Computed values

Q: What does transition-state theory on optB88-vdW//r2SCAN+rVV10 give for MoCl5 adsorbed on a full inhibitor layer of isopropanol (bound by iPrOH → C3H7O* + ½ H2; 5.0 per nm²) on bare TiN(100) (1.78 nm² cell, gas at 10 Pa) (remark: not checked against measurements; each molecule is taken to wait as the bound ion; the adsorbed precursor is ionized, so this holds only at about one per cell; with estimated vibrations)?
A: The log10 θ_mol,eq (fractional, non-reactive) at 400 °C is 0.0.

Q: What does transition-state theory on r2SCAN+rVV10 give for the reaction C7H18NSi* + H2 → SiMe3(NEt2) + H* at a full inhibitor layer of (diethylamino)trimethylsilane (bound by SiMe3(NEt2) → SiC7H18N* + ½ H2; 1.9 per nm²) on clean Ru(0001) (1.57 nm² cell, gas at 10 Pa) (remark: this method missed its lab check on layers' densities and losses; the saddle covers only part of the step)?
A: The log10 of the reverse rate constant in s⁻¹ at 250 °C is 9.4 and the log10 of the probability of reaction per gas-surface collision at 250 °C is -1.6.

Q: What does transition-state theory on r2SCAN+rVV10 give for the reaction CCTBA → Co2(CO)5(C6H10)* + CO* (CCTBA = dicobalt hexacarbonyl tert-butylacetylene) on bare Co(0001) (1.47 nm² cell, gas at 10 Pa) (remark: this method missed its lab check on sticking probabilities; from a constrained structure, not a true saddle; the product can fall back, so it assumes a further step that takes 1 s; with estimated vibrations)?
A: The common logarithm of the net per-site reaction rate in s⁻¹ at 150 °C, competition from other reactions ignored is -2.7, the common logarithm of the net per-site reaction rate in s⁻¹ at 250 °C, competition from other reactions ignored is -2.0, the common logarithm of the net per-site reaction rate in s⁻¹ at 350 °C, competition from other reactions ignored is -1.4 and the common logarithm of the net per-site reaction rate in s⁻¹ at 450 °C, competition from other reactions ignored is -1.0.

Q: What does ωB97M-V//r2SCAN+rVV10 give for the reaction OH* + BuSH → SBu* + H2O (BuSH = butanethiol) on hydroxylated monoclinic HfO2(-111), with 2.3 terminal OH and 2.3 bridging OH per nm² (1.31 nm² cell) (remark: not checked against measurements)?
A: The energy change of reaction from isolated reactants to adsorbed products is -1.15 eV, the net reaction energy with reactants and products at infinite separation is -0.10 eV and the ΔE_des (gaseous product) is 1.05 eV.

Task: estimate the transition-state theory on HSE06-D3(BJ)//r2SCAN+rVV10 result for the reaction Cl* + SiH3Cl → H* + SiH2Cl2 on Cl-terminated Si0.5Ge0.5(100)-(2×1) (one Cl per dimer atom) (1.22 nm² cell, gas at 10 Pa) (remark: r2SCAN+rVV10 missed its lab check on sticking probabilities; one random arrangement of the alloy).
Answer: Arrhenius activation energy at 250 °C, relative to the adsorbed state 1.38 eV, log10 of the first-order rate constant for reaction of the adsorbed species, in s⁻¹, at 250 °C -2.3, log10 of the reverse rate constant in s⁻¹ at 250 °C -0.2 and log10 of the probability of reaction per gas-surface collision at 250 °C -15.6

Task: estimate the transition-state theory on optB88-vdW//r2SCAN+rVV10 result for MoO2Cl2 adsorbed on clean Cu(110) (1.08 nm² cell) (remark: not checked against measurements; a structure isn't fully relaxed).
Answer: Arrhenius activation energy of molecular desorption at 250 °C 1.93 eV, decadic logarithm of the molecular desorption rate constant in s⁻¹ at 150 °C -5.4, decadic logarithm of the molecular desorption rate constant in s⁻¹ at 250 °C -1.0, decadic logarithm of the molecular desorption rate constant in s⁻¹ at 350 °C 2.0 and decadic logarithm of the molecular desorption rate constant in s⁻¹ at 450 °C 4.1

Task: estimate the transition-state theory on HSE06-D3(BJ)//r2SCAN+rVV10 result for the reaction Ru(tmm)(CO)3 → Ru(tmm)(CO)2* + CO (Ru(tmm)(CO)3 = tricarbonyl(trimethylenemethane)ruthenium) at a full inhibitor layer of (dimethylamino)dimethyl(3,3,3-trifluoropropyl)silane (bound by SiMe2(C2H4CF3)(NMe2) + H* → SiC5H10F3* + C2H7N; 2.1 per nm²), less one molecule per cell, on amorphous SiO2 with 4.1 OH per 100 Å² of surface (1.45 nm² cell, gas at 10 Pa) (remark: not checked against measurements; one patch of a glass that a learned potential made; the slab has a lower form; with estimated vibrations).
Answer: common logarithm of the net per-site reaction rate in s⁻¹ at 150 °C, competition from other reactions ignored -15.8, common logarithm of the net per-site reaction rate in s⁻¹ at 250 °C, competition from other reactions ignored -13.1 and common logarithm of the net per-site reaction rate in s⁻¹ at 350 °C, competition from other reactions ignored -11.3

Task: estimate the transition-state theory on HSE06-D3(BJ)//r2SCAN+rVV10 (no better than guessing on published processes) result for the initial uptake of SiCl4 with no inhibitor on Si0.5Ge0.5(100)-(2×1) with two Cl per dimer, one on each atom, compared with amorphous SiO2 at 4.1 OH per nm² (precursor at 10 Pa) (remark: r2SCAN+rVV10 missed its lab check on sticking probabilities; first steps on ideal surfaces, not a film's selectivity; one patch of a glass that a learned potential made; the limits are for a further step that takes 1 s or no time; the reference surface relaxed to a lower form; the slab has a lower form; this approach missed its lab check on selectivity).
Answer: lower bound on log₁₀ of the uptake rate on Cl-passivated SiGe relative to that on SiO2 (T = 400 °C) -17.8, lower bound on log₁₀ of the uptake rate on Cl-passivated SiGe relative to that on SiO2 (T = 500 °C) -17.1, lower bound on log₁₀ of the uptake rate on Cl-passivated SiGe relative to that on SiO2 (T = 600 °C) -16.6, log10 uptake rate ratio (Cl-terminated SiGe over SiO2, 400 °C, upper bound) -16.1, log10 uptake rate ratio (Cl-terminated SiGe over SiO2, 500 °C, upper bound) -13.8 and log10 uptake rate ratio (Cl-terminated SiGe over SiO2, 600 °C, upper bound) -12.1

Q: What does r2SCAN+rVV10 give for the reaction O-H* + HfCp(NMe2)3 → O-Hf(NMe2)3* + CpH (HfCp(NMe2)3 = (cyclopentadienyl)tris(dimethylamido)hafnium) on amorphous InGaZnO4 with 6.9 OH per 100 Å² of surface (1.16 nm² cell) (remark: this method missed its lab check on barriers; a higher saddle may lie on the way; crowded by its periodic images; one patch of a glass that a learned potential made; the slab has a lower form)?
A: The barrier height measured from the adsorbed state is 1.00 eV and the E_TS − E(separated reactants) is -1.53 eV.

Q: What does transition-state theory on optB88-vdW//r2SCAN+rVV10 give for the reaction [C6H5O]* + MoCl5 → Cl* + [C6H5O]MoCl4* at a full inhibitor layer of phenol (bound by phenol → C6H5O* + ½ H2; 2.7 per nm²) on bare W(110) (1.48 nm² cell, gas at 10 Pa) (remark: not checked against measurements; with estimated vibrations)?
A: The log10 of the reverse rate constant in s⁻¹ at 400 °C is 1.7 and the log10 of the probability of reaction per gas-surface collision at 400 °C is 0.0.

Q: What does transition-state theory on optB88-vdW//r2SCAN+rVV10 give for the reaction Ru(dmpd)2 → Ru(dmpd)* + dmpd* (Ru(dmpd)2 = bis(2,4-dimethylpentadienyl)ruthenium) on bare Pt(111) (1.07 nm² cell, gas at 10 Pa) (remark: r2SCAN+rVV10 missed its lab check on sticking probabilities; a higher saddle may lie on the way; an unconfirmed saddle; its electronic state is in doubt; the adsorbed molecule has a nearly broken bond; with estimated vibrations)?
A: The log10 of the first-order rate constant for reaction of the adsorbed species, in s⁻¹, at 250 °C is 0.3.

Task: estimate the transition-state theory on rev-vdW-DF2//r2SCAN+rVV10 result for MoCl5 adsorbed on a full inhibitor layer of phenol (bound by phenol → C6H5O* + H*; 1.7 per nm²), less one molecule per cell, on amorphous Si3N4 with 4.3×10¹⁴ cm⁻² NH2 and 4.3×10¹⁴ cm⁻² NH (1.16 nm² cell) (remark: not checked against measurements; its electronic state is in doubt; one patch of a glass that a learned potential made; the slab has a lower form; with estimated vibrations).
Answer: Arrhenius activation energy of molecular desorption at 400 °C 1.34 eV, decadic logarithm of the molecular desorption rate constant in s⁻¹ at 250 °C 6.3, decadic logarithm of the molecular desorption rate constant in s⁻¹ at 400 °C 9.2 and decadic logarithm of the molecular desorption rate constant in s⁻¹ at 550 °C 11.0